First-principles data

With TASK, we obtain for interstitial O near the interface of SiO2 on 4H-SiC(11-20) (1.7 Å into the 4H-SiC from interface 2, bonded to 3 Si at charge +2, bonded to 1 C + 1 Si at charge -2) (remark: one site in one model; includes a wider rearrangement of the stack; the defect moves or rebonds away from this site; not converged with the cell's size; the same calculation in HSE06 missed its lab check) an effective correlation energy U (charge +1) of -0.96 eV.
With DFT (r2SCAN), we obtain for the Au$_{Si}$–Si$_{i}$ center in c-silicon (net magnetization 0 μB (q = +1), 1 μB (q = 0)) (remark: it has rearranged away from the named sites; one charge is never the lowest (negative U); other motions may carry the capture; one vibration describes it poorly; from an extrapolated curve; such barriers missed their lab check, and real ones can be far lower) a Marcus capture barrier (hole capture at charge 0) of 0.46 eV.
With rev-vdW-DF2, we obtain for Ir(CO)$_{2}$/Ir(100) a net Bader charge on the adsorbate of 0.03 e, a work function change on adsorption (one adsorbate per 1.19 nm²) of 0.06 eV and a highest harmonic wavenumber of the adsorbate of 2012 cm-1.
With PBEsol ΔSCF on r2SCAN+rVV10 geometries, we obtain for a surface Zr atom (bonded to 6 O, and to C of the adsorbate; 0.8 Å below the adsorbate-free surface's top heavy atom) beside intact adsorbed InMe3 on clean monoclinic ZrO$_{2}$($\bar{1}$11) slab (at a coverage of 0.75/nm²) (remark: its lab check passed, but had no case like this; less sure for a transition metal in a compound) a core-level Zr 3d5/2 binding-energy shift (relative to the substrate's own line) of 0.02 eV.
With DFT-PBEsol, we obtain for the bcc-Mo Σ5 (001) twist grain boundary containing Mn (boundary loaded with 1.01 solute atoms per nm²) (remark: the same calculation in r2SCAN missed its lab check) a segregation energy from its most stable site in bulk Mo (negative if bound) (most stable site) of -0.74 eV.
With PBEsol ΔSCF on r2SCAN+rVV10 geometries, we obtain for a C atom (in C5H5MgO3; bonded to H and 2 C; C-C 1.34 to 1.47 Å) of the adsorbed product of the step O-Mg(C5H5)* + O3 → O-Mg(C5H5O3)* (earlier: MgCp2 binds at O-H and loses Cp as CpH) on α-cristobalite SiO$_{2}$(101) with 4.9 Q³ silanols/nm² (at a coverage of 0.61/nm²) (remark: its lab check passed, but had no case like this; the product may have lower forms) a core-level C 1s binding energy (from the vacuum level of the adsorbate-free surface, calibrated to one measured line) of 289.50 eV.
Calculations on V_O near the a-Hf$_{0.5}$Zr$_{0.5}$O$_{2}$/a-SiO$_{2}$ interface (in the amorphous Hf$_{0.5}$Zr$_{0.5}$O$_{2}$, 0.3 Å away from interface 1) with TASK (remark: one site in one model; a metastable level in HSE06; the same calculation in HSE06 missed its lab check) yield a transition level above valence band of amorphous Hf0.5Zr0.5O2 (+1/0) of 2.01 eV.
With hybrid DFT (HSE06), we obtain for Mo$_{Ga}$ in tetragonal ordered Ga$_{0.5}$Al$_{0.5}$Sb in P$\bar{4}$m2 (ordered phase of the alloy) a highest stable charge of 1 e and a lowest stable charge of -1 e.
With optB86b-vdW on r2SCAN geometries, we obtain for La solute in tetragonal dititanium nitride (Ti$_{2}$N) in P4$_{2}$/mnm (rich limits from the elemental reference phases or the onset of spontaneous vacancy formation, neglecting secondary compound phases) (remark: the same calculation in r2SCAN missed its lab check; this route is in doubt) an equilibrium activation energy of diffusion by Ti vacancies, from its most stable site (Ti-rich) of 5.49 eV and an equilibrium activation energy of diffusion by Ti vacancies, from its most stable site (N-rich) of 3.31 eV.
Calculations on a surface Ga atom (bonded to H and 3 N; 0.1 Å below the adsorbate-free surface's top heavy atom) beside reacted B2H6 (rearranged) on clean GaN(10$\bar{1}$0) (at a coverage of 1.01/nm²) with r2SCAN ΔSCF on r2SCAN+rVV10 geometries (remark: its lab check passed, but had no case like this; other products may be lower) yield a core-level Ga 2p3/2 binding-energy shift (relative to the substrate's own line) of 0.91 eV, an initial-state part of the Ga 2p3/2 shift (relative to the substrate's own line) of 0.78 eV and a final-state (screening) part of the Ga 2p3/2 shift (relative to the substrate's own line) of 0.13 eV.
Calculations on the reaction Al(C2H5)2(dmap)* → Al(C2H5)2* + dmap* on Al-terminated θ-CuAl2(001) (dmap: 1-dimethylamino-2-propoxide) with harmonic transition-state theory on optB88-vdW//rev-vdW-DF2 (remark: the same calculation in rev-vdW-DF2 missed its lab check on barriers; no saddle, and the path may rise further) yield a log10 of the forward rate constant in s⁻¹ (200 °C) of 7.2, a log10 of the forward rate constant in s⁻¹ (300 °C) of 8.4, a log10 of the forward rate constant in s⁻¹ (400 °C) of 9.2, a log10 of the backward rate constant in s⁻¹ (300 °C, per site at unit coverages) of 10.9 and a log10 of the reaction probability per collision from the gas (300 °C) of 0.0.
Calculations on the elementary step SiH$_{2}$Cl$_{2}$* → SiHCl$_{2}$* + H* on the Si termination of CoSi$_{2}$(111) at 9.0 nm⁻² Cl precoverage (in-plane cell area 1.12 nm²) with harmonic transition-state theory on RPBE//rev-vdW-DF2 (remark: the surface itself rearranges; the layer rearranges into a higher form than its reference, and a lower one may exist; may include a further rebuilding of the surface; a lower path may have been missed) yield a log10 of the backward rate constant in s⁻¹ (300 °C, per site at unit coverages) of 7.2 and a log10 of the reaction probability per collision from the gas (300 °C, if the layer doesn't block it) of -34.4.
With PBEsol on HSE06 geometries, we obtain for the C$_{O}$–La$_{Hf}$ center in ferroelectric orthorhombic hafnia (charge 0, spin 1/2, on the O site with 4 Hf at a mean 2.18 Å, about C1 symmetry, nucleus: Hf with 7 O at 1.99 to 2.61 Å and 1 C at 2.14 Å, 2.14 Å from the atom with the most spin) (remark: the electron may be partly the host's own) a net spin on the atom (in its Voronoi cell) of 0.005 electrons.
Calculations on Ge on La's site next to N on O's site in hexagonal La2O3 in P-3m1 (charge +3, spin 1/2, on the O site with 4 La at a mean 2.39 Å, about C1 symmetry, nucleus: O with 5 La at 2.42 to 2.99 Å, 3.08 Å from the atom with the most spin) with r2SCAN on HSE06 geometries (remark: in a test radical the isotropic part was over 25% off the all-electron value) yield an isotropic ¹⁷O hyperfine coupling a of -8.89 MHz and an axial ¹⁷O hyperfine coupling b (A∥ = a + 2b) of -6.07 MHz.
With TASK, we obtain for a regular Si-Si bond with added F near the interface of SiO2 on Si0.75Ge0.25(001) strained to Si (1.6 Å into the Si0.75Ge0.25 from interface 1) (remark: one site in one model; shallow levels aren't counted; its depth differs with its charge) a stable charge with the Fermi level at the VBM of Si0.75Ge0.25 of 1 e and a stable charge with the Fermi level at the CBM of Si0.75Ge0.25 of -1 e.
With r2SCAN+rVV10 on rev-vdW-DF2 geometries, we obtain for an ordered monolayer of the aminosilane C15H35NOSi (O-H* + R-SiMe2(NMe2) → O-SiMe2R* + HNMe2, R = 11-hydroxyundecyl) on α-Al$_{2}$O$_{3}$(0001) (hydroxylated, 15.3 μ-OH/nm²) (3.41 × 10¹⁴ molecules/cm², 2 per cell) (remark: not checked against measurements) a reaction energy per molecule (from the uncoated surface and the gas, negative if favourable) of -0.35 eV.
Calculations on H at an interstitial site in amorphous Ga-Sn oxide (Ga:Sn = 1:1 at. ratio) (averaged across sites) with DFT (r2SCAN) (remark: a learned potential made the glass; not checked against measurements) yield a lowest single-hop barrier (charge +1, the proton moves to another O) of 0.64 eV.
Calculations on an O atom (bonded to 3 In and 1 Ga at 1.99 to 2.16 Å) in amorphous indium-gallium oxide (1:2 In:Ga) (defect-free, melt-quenched sample 6) with HSE06 on r2SCAN geometries (remark: such values missed their lab check; a learned potential made the glass) yield a quadrupole coupling C_Q of ¹⁷O of 2.79 MHz.
Calculations on a shorted FeCAP made of (001)-oriented Pca21 Hf$_{0.5}$Zr$_{0.5}$O$_{2}$ and (111)-oriented, nitrogen-terminated TiN electrodes (8 cation planes thick, ordered alloy, rock-salt TiN strained to fit the film, abrupt single-domain model, polarization counted from cubic fluorite, with 1 O removed for each outermost cation at its top interface) with RPBE on r2SCAN+rVV10 geometries (remark: not checked against measurements; an electrode reconstructed) yield a difference between the polarities in the two interfaces' mean electron barrier (polarized up minus down) of -2.17 eV and an energy difference between the polarities (polarized up minus down) of 0.65 J/m².
Calculations on Si-site Mn at the coincidence heterointerface of CoSi$_{2}$(111) (Si termination) with Ru(0001) (interfacial solute density of one atom per 0.86 nm², 7:13 surface cells in coincidence at 5.2°, ruthenium layer strained by 2% and 2%) with RPBE (remark: the same calculation in r2SCAN missed its lab check; an idealized interface, with no sites tried inside the Ru; the conductor would break within itself first) yield a Rice-Wang change in the work of separation per solute atom (negative if embrittling) (solute on the Ru fracture surface) of 1.56 eV.
With rev-vdW-DF2, we obtain for TiI4* on Si-terminated C54-TiSi2(111) precovered by I* at 5.9 nm⁻² (1.36 nm² cell) (remark: the layer has a lower arrangement that the search missed) a longest Ti-I bond length within the adsorbate of 2.56 Å.
With DFT (r2SCAN), we obtain for Cd$_{Sn}$ in rutile stannic oxide in P4$_{2}$/mnm (net magnetization 2 μB (q = 0), 1 μB (q = -1)) a mass-weighted displacement ΔQ between the charge states (0/-1) of 1.18 amu^½ Å and a largest displacement of an atom between the charge states (0/-1) of 0.06 Å.
Calculations on F$_{As}$ in cubic ordered AlSb$_{0.125}$As$_{0.875}$ in F$\bar{4}$3m (ordered alloy, 24g Wyckoff site, 4-fold Al coordination, average bond length 2.47 Å) with DD-RSH-CAM yield a transition level above valence band (+2/0) of 0.66 eV and a transition level below conduction band (+2/0) of 1.13 eV.
Calculations on monolayer SnSSe on monolayer ZrS$_{2}$, Se-Sn-S from the bottom, in the stacking halfway between AbC AbC and AbC BcA (sites labeled bottom to top, uppercase for anions and lowercase for cations, strained to the same lattice parameter) with rev-vdW-DF2 (remark: not checked against measurements) yield an electrostatic potential step (vacuum above minus below) of -290.9 mV.
Calculations on a neutral S atom on As's site in adsorbate-free GaAs(111)A in its (2×2) phase (A = 1.66 nm² per surface cell) with rev-vdW-DF2//r2SCAN+rVV10 (remark: r2SCAN+rVV10 missed its lab check; may include the trapping of the dopant's carrier) yield a segregation energy from the sixth atomic layer to the second atomic layer (a threefold site) (negative if favourable) of -0.35 eV and a segregation energy from the sixth atomic layer to the fourth atomic layer (negative if favourable) of -0.07 eV.
Calculations on the ligand transfer F* + HCl → Cl* + HF, which hands Cl to a top Hf atom (originally bonded to 6 F) on HfF$_{4}$($\bar{1}$11) (surface area of 1.78 nm² per cell) with r2SCAN+rVV10 yield a Cl-Hf distance at the transition state (a bond that the reaction forms) of 2.63 Å, a H-F distance at the transition state (a bond that the reaction forms) of 1.28 Å, a H-Cl distance at the transition state (a bond that the reaction breaks) of 1.45 Å, a F-Hf distance at the transition state (a bond that the reaction breaks) of 2.05 Å and a lower bound on the transition state's imaginary frequency of 307 cm-1.
With rev-vdW-DF2, we obtain for the H-elimination step cyclo[C(CHCH$_{3}$)CHCHCHCH]* → cyclo[C(CHCH$_{2}$)CHCHCHCH]* + H* on an Rh(100) slab a C-H distance in the transition state (breaking bond) of 1.48 Å, a magnitude of the transition state's imaginary frequency (rigid slab) of 840 cm-1, a net Bader charge on the adsorbate in the transition state of -0.23 e and a zero-point correction to the forward barrier of -0.16 eV.
Calculations on Al on Si's site next to Mg on Si's site in beta-Si3N4 in P63/m (in its lowest form at each charge) with DD-r2SCAN (remark: not checked against measurements) yield a lowest principal value of the elastic dipole (positive if it expands the crystal) (charge -1, Fermi level at the valence band top) of 9.1 eV, a middle principal value of the elastic dipole (positive if it expands the crystal) (charge -1, Fermi level at the valence band top) of 17.6 eV and a highest principal value of the elastic dipole (positive if it expands the crystal) (charge -1, Fermi level at the valence band top) of 27.0 eV.
With r2SCAN ΔSCF on r2SCAN+rVV10 geometries, we obtain for a surface W atom (bonded to 10 W, and to O and C of the adsorbate; 0.1 Å above the adsorbate-free surface's top heavy atom; one of 5 alike) beside the adsorbed product of the step W(CO)5* → W(CO)4* + CO* (earlier: W(CO)6 dissociates at its bond to CO) on clean W(110) surface (at a coverage of 0.88/nm²) (remark: its lab check passed, but had no case like this; the product may have lower forms) a core-level W 4f7/2 binding energy (from the Fermi level, calibrated to one measured line) of 31.56 eV, a core-level W 4f7/2 binding-energy shift (relative to the substrate's own line) of 0.17 eV, an initial-state part of the W 4f7/2 shift (relative to the substrate's own line) of 0.28 eV and a final-state (screening) part of the W 4f7/2 shift (relative to the substrate's own line) of -0.11 eV.
With RPBE on rescaled r2SCAN geometries, we obtain for an unsupported (111) film with a thickness of 0.71 nm, made of cubic elemental silver (Ag) in Fm$\bar{3}$m (3-atomic-layer slab, ordered F adsorption on the top side at a coverage of 6.9 × 10¹⁴ atoms/cm², conduction along [10$\bar{1}$] at 300 K) (remark: not checked against measurements) a ballistic conductance per width (Fermi level shifted by -0.2 eV) of 5.38 G₀/nm, a ballistic conductance per width (Fermi level shifted by -0.1 eV) of 5.35 G₀/nm, a ballistic conductance per width (Fermi level shifted by +0.1 eV) of 5.39 G₀/nm and a ballistic conductance per width (Fermi level shifted by +0.2 eV) of 5.47 G₀/nm.
Calculations on a C atom (bonded to H, N and C; C-N 1.35 Å, C-C 1.37 Å) of intact adsorbed pyridine on F-covered AlN(0001) (3 F per 4 topmost Al) (at a coverage of 1.00/nm²) with HSE06 ΔSCF on r2SCAN+rVV10 geometries (remark: not checked against measurements; the slab has an unscreened polarization field; a bond of the surface opens) yield a core-level C 1s binding-energy shift (relative to C bonded to H, N and C in gaseous pyridine) of 0.55 eV.
With HISS, we obtain for O vacancy with added N near the amorphous HfO$_{2}$/amorphous In$_{2}$O$_{3}$ interface (in the amorphous HfO$_{2}$, 2.0 Å away from interface 1) (remark: one site in one model; a lower state of another sort isn't counted; a lower structure may be missing; includes a wider rearrangement of the stack; not checked against measurements) a binding energy (positive if bound) relative to a free N atom (charge +2 before and after) of 2.67 eV.